With phonons alone in r2SCAN, at 300 K, we obtain for HfNb5Mo6 (space group P-3m1, trigonal) an electron MFP at 300 K from r²SCAN of 9.5 nm. With phonons alone in r2SCAN, at 300 K, we obtain for ScHfInN (space group P63mc, hexagonal) an electron MFP at 300 K from r²SCAN of 19.2 nm. Calculations on Mo5GeB2 (space group I4/mcm, tetragonal) with phonons alone in r2SCAN, at 300 K yield an electron MFP at 300 K from r²SCAN of 2.6 nm. Calculations on full-Heusler ScPd2Sn with phonons alone in r2SCAN, at 300 K yield an electron MFP at 300 K from r²SCAN of 3.8 nm. With phonons alone in r2SCAN, at 300 K, we obtain for Na2CaSi4 (space group R-3m, rhombohedral) an electron MFP at 300 K from r²SCAN of 21.1 nm. With phonons alone in r2SCAN, at 300 K, we obtain for BaRh3Ga2 (space group P6/mmm) an electron MFP at 300 K from r²SCAN of 10.4 nm. Calculations on fluorite-type ScH2 with phonons alone in r2SCAN, at 300 K yield an electron MFP at 300 K from r²SCAN of 8.7 nm. With phonons alone in r2SCAN, at 300 K, we obtain for Sc3Al8Ge (space group C2/m, monoclinic) an electron MFP at 300 K from r²SCAN of 13.2 nm.